mTASK gives C4H10Se (No. 4) (at p = 1 GPa) a hole mass (harmonic mean over directions) of 5.130 m_e.
rVV10 predicts that Mg2ZrGeN4 (P2/m) has a hole mass (harmonic mean over directions) of 0.343 m_e.
DFT (r2SCAN) gives Ba2YTaO6 (P4/mmm) (remark: doubtful) a hole mass (harmonic mean over directions) of 0.719 m_e.
LAK predicts that AuInS2 (No. 84) (-0.5% biaxial strain parallel to (001)) (remark: doubtful) has a hole mass (harmonic mean over directions) of 1.596 m_e.